At the DFT-PBEsol level, Sn2Zn3S3Se2 in R3m shows a theoretical energy band gap of 0.00 eV.
According to DFT (r2SCAN), Mn3FeHg2Al2 in Fmmm has a theoretical energy band gap of 0.00 eV.